1. LiAg2Al (Fm-3m, cubic), relaxed using the r2SCAN functional: DFT (r2SCAN) areal ballistic conductance for transport normal to the (001) plane 0.854 ×10¹⁵ S/m², areal ballistic conductance for transport normal to the (110) plane 0.843 ×10¹⁵ S/m², areal ballistic conductance for transport normal to the (111) plane 0.871 ×10¹⁵ S/m²
2. rhodium metal (Fm-3m, cubic), compressed along the [100] axis, cell otherwise free to relax: DFT (r2SCAN) (remark: past the first instability in r2SCAN) separation r(Rh–Rh) of the neighboring atoms pulled apart most under compression to 12% strain 2.833 Å, separation r(Rh–Rh) of the neighboring atoms pulled apart most under compression to 13% strain 2.852 Å, separation r(Rh–Rh) of the neighboring atoms pulled apart most under compression to 14% strain 2.874 Å
3. silicon carbide (P63mc, hexagonal), I1 stacking fault on (0001), with a periodicity of 48 Å: TASK on r2SCAN geometries (remark: not checked against measurements; a shift away from the gap comes only from the repetition) computed decrease in band gap -0.036 eV, ΔE_VBM (E_VBM minus that of the perfect crystal) 0.015 eV, E_CBM − E_CBM(perfect crystal) 0.051 eV
4. gaseous Nb(NtBu)Cl, name: (tert-butylimido)chloroniobium: binary-encounter-Bethe (BEB) theory on Hartree-Fock orbitals with an ωB97M-V threshold (remark: not checked against measurements; Hartree-Fock's electronic state may differ from DFT's) total electron-impact ionization cross section Q_ion(8 eV) 0.180 Å², total electron-impact ionization cross section Q_ion(10 eV) 0.608 Å², total electron-impact ionization cross section Q_ion(12 eV) 1.33 Å², total electron-impact ionization cross section Q_ion(15 eV) 3.54 Å², total electron-impact ionization cross section Q_ion(20 eV) 8.21 Å², total electron-impact ionization cross section Q_ion(30 eV) 14.6 Å²
5. solid Ga(C9H11F6N2O)(Me)2 (C9H11F6N2O has SMILES CN(C)CCN=C(C=C([O-])C(F)(F)F)C(F)(F)F), hypothetical P21/c molecular crystal with the packing of its In counterpart, primitive cell with Z = 4, disorder represented by an ordered model: rev-vdW-DF2 smallest intermolecular Ga–C separation 3.90 Å
6. BPSG with an atomic ratio B:P:Si = 3:2:14 (modeled as Si28B6P4O75), reaction B-O + HCl → B-Cl + H-O of one molecule with one B-O bond, at the TS of one bond taken as typical, 1.35 Å long, attacked B 3-fold coordinated by O, leaving O attached to 1 B and 1 Si at 142° from the bond: r2SCAN+rVV10 (remark: the glass is a bond-switching model; the highest of 2 saddles) Bader charge on B at the site of attack 2.37 e, Bader charge on the leaving O atom -1.52 e, Bader charge on the Cl atom of the molecule -0.64 e, AIM charge on the hydrogen atom being transferred 0.61 e
7. adsorbed Au atom (Au_ad) on free-standing monolayer 1T-HfSe2: hybrid DFT (HSE06) (remark: a charge is only barely stable) equilibrium charge state at midgap 1 e, upper limit of the stable charge-state range 1 e, lowest thermodynamically stable charge state -1 e
8. free-electron attachment to gas-phase Co(NO) producing the atomic cobalt anion and neutral NO: PBE0-D3(BJ)//ωB97X-D3(BJ) (remark: not checked against measurements; the double hybrid and the other functionals disagree; a ground state's spin is unsure; lacks the spin-orbit correction) thermochemical threshold at 0 K 0.44 eV
9. amorphous In-Ga-Zn-O (In:Ga:Zn = 4:2:3), O atom (neighbours In at 2.07 Å (which has 5 O), In at 2.09 Å (4 O), In at 2.20 Å (6 O); 2.55 Å from the defect) at an O vacancy holding one H (charge +1; as H on metal; the missing O was bonded to 3 In; nearest metals In at 2.1 Å, In at 2.2 Å, In at 2.4 Å, In at 3.1 Å and In at 3.2 Å): r2SCAN ΔSCF (remark: not checked against measurements; a learned potential made the glass; without the cell's charged background, about 0.2 eV higher per unit of positive charge) O 1s core-level shift (CLS) from the mean O binding energy in the pristine film -0.14 eV
10. zinc-blende InP (F-43m), Se on P's site, charge +1, no free-carrier scattering, 1e20 defects/cm³, 300 K, relaxation-time approximation: r2SCAN + T-matrix and Boltzmann transport (remark: this method missed its lab check on dopants that give free carriers; the defect's scattering is probably a little low) phonon frequency f_50 at 50% of the accumulated κph 1.3 THz, phonon mean-free-path threshold below which 50% of heat conduction occurs 370 nm
11. niobium arsenide (I41md, tetragonal), freestanding 0.68 nm (112) film, [1-10] transport at 300 K, 6 atomic planes, top and bottom surfaces differ, upper one terminated by Nb: DFT (r2SCAN) (remark: not checked against measurements; magnetic here, unlike the bulk, perhaps spuriously; functionals differ widely on its moments; gapped, so only thermal carriers conduct and the value is very unsure) ballistic conductance normalised to width 0.231 G₀/nm, ballistic conductance normalised to cross-sectional area 0.0263 ×10¹⁵ S/m², Sharvin conductance per unit area relative to the bulk value 0.468, relative conductivity σ/σ_bulk (constant-τ approximation, same τ for both) 0.104, percentage of ballistic conductance carried by majority-spin electrons 92 %
12. surface reaction SiF2I_ads → SiFI_ads + F_ads on NiSi(010) terminated by both Ni and Si atoms (axis convention b < a < c): RPBE//rev-vdW-DF2 activation energy from the adsorbed reactant 0.54 eV
13. bare Ru(0001) surface, reaction TiCl4 → TiCl4* (between the inhibitors) at a full inhibitor layer of butanethiol (bound by BuSH → C4H9S* + ½ H2; 5.7 per nm²), less one molecule per cell,, supercell area 1.57 nm², p_gas = 10 Pa: transition-state theory on rev-vdW-DF2//r2SCAN+rVV10 (remark: not checked against measurements; each molecule is taken to wait as the bound ion; from a constrained structure, not a true saddle; the adsorbed precursor is ionized, so this holds only at about one per cell; the inhibitors move aside, over an unknown barrier; the top may be a constrained point on the way into the layer; with estimated vibrations) Arrhenius activation energy for reaction from the adsorbed state (250 °C) 0.87 eV, decadic logarithm of the rate coefficient in s⁻¹ for reaction out of the adsorbed state at 250 °C 3.6
14. amorphous InGaZnO4 (cooled at 3 K/ps), O atom (bonded to 1 In and 2 Ga; 3.38 Å from the defect) at an O vacancy holding one H (charge -1; as H on metal; the missing O was bonded to 1 In, 1 Ga and 2 Zn; nearest metals Ga at 1.7 Å, Zn at 1.9 Å, In at 2.4 Å, Zn at 2.5 Å and Ga at 3.5 Å): HSE06 on r2SCAN geometries (remark: such values missed their lab check; a learned potential made the glass; it may ionize in a larger cell; metals trap two of the electrons, and in HSE06 such forms are almost never as stable as charge +1) nuclear quadrupole coupling constant C_Q of ¹⁷O 4.58 MHz
15. Si at the coincidence boundary between Mo (110) and TiN (001), 1 solute per 0.84 nm², 12:10 surface unit cell match, twist angle 26.2°, TiN strain -1.9% and -4.1%: DFT-PBEsol (remark: the same calculation in r2SCAN missed its lab check; an idealized interface, with no sites tried inside the TiN; the fracture surfaces are metastable) Rice-Wang embrittlement energy per solute atom, signed negative for embrittlers and positive for cohesion enhancers, solute ending up on the Mo fracture surface -0.90 eV
16. reaction Mo((CH3)3CN)2Cl2(g) + 5 HCOOH(g) → Mo(s) + 2 CH3CN(g) + 9 HCHO(g) + 2 HCl(g) + H2O(g): ωB97M-V with measured sublimation enthalpies (remark: this method missed its lab check) heat of reaction at 298 K (ΔH) 9.83 eV